Task: estimate the RPBE on rescaled r²SCAN geometries result for Al3Hf (I4/mmm, #139) (Al3Ti-type structure) (remark: not checked against measurements).
Answer: bulk ballistic conductance per area at 300 K (along [1-10]) 0.454 ×10¹⁵ S/m²

Q: What does PBEsol on rescaled r²SCAN geometries give for TaC (Fm-3m, #225) (remark: not checked against measurements)?
A: The bulk ballistic conductance per area at 300 K (along [111]) is 1.15 ×10¹⁵ S/m².